First-principles data

Calculations on Cl diffusion along the coincidence interface of Mo(110) with bcc Ta(110) (matched at 9:8 surface cells, rotated by 19.5°, Ta strained by 1.1% and 1.1%) with r²SCAN (remark: this method missed its lab check; an idealized interface; metastable, as the host can rebuild around the defect; an atom of the conductor has entered the other material) yield a migration barrier of the pair of substitutional Cl and a vacancy on Mo sites (along [-111]) of 5.26 eV and a migration barrier of the pair of substitutional Cl and a vacancy on Mo sites (along [1-12]) of 5.26 eV.